First-principles data

Formula & System & Theory & Remark & Quadrupole coupling C_Q of ¹⁷O [MHz] \\
\hline
amorphous InGaZnO4 & O atom (bonded to 1 In and 2 Zn; to 2 In and 2 Zn without the defect; 3.97 Å from the defect) at an O vacancy (charge +2; the missing O was bonded to 1 Ga and 3 Zn; nearest metals Zn at 2.1 Å, Zn at 2.1 Å, Ga at 2.1 Å, Zn at 2.3 Å and Ga at 3.1 Å) & HSE06 on r²SCAN geometries & such values missed their lab check; a learned potential made the glass & 5.37 \\